Computed values

RPBE//r2SCAN+rVV10 gives the etch step (*Si)3SiH + CF2(g) → (*Si)2SiH-CF2-*Si (CF2 inserting into the Si-Si back bond) on Si(111) with every top Si atom bearing a single H (cell area 1.15 nm²) (remark: r2SCAN+rVV10 missed its lab check on barriers) an activation barrier (from the adsorbed state) of 0.80 eV, a transition-state energy (relative to the separated reactants) of 0.91 eV, a reverse barrier of 1.26 eV and an overall barrier (largest rise from any state to a later one) of 0.91 eV.

RPBE//r2SCAN+rVV10 gives the reaction O-H* + (O)2Sn(NMe2)2* → (O)3Sn(NMe2)* + HNMe2 (later ligand exchange; following O-H* + Sn(NMe2)4 → O-Sn(NMe2)3* + HNMe2 and then O-H* + O-Sn(NMe2)3* → (O)2Sn(NMe2)2* + HNMe2; the grafted Sn is bonded to two O of the surface) on amorphous SiO2 with 4.1 OH groups per square nanometer (surface supercell of 1.45 nm²) (remark: r2SCAN+rVV10 missed its lab check on barriers; may be largely strain; one patch of a glass that a learned potential made) an activation barrier of 0.81 eV, a reverse barrier (from the adsorbed products) of 1.10 eV and an overall barrier (largest rise from any state to a later one, desorption included) of 0.81 eV.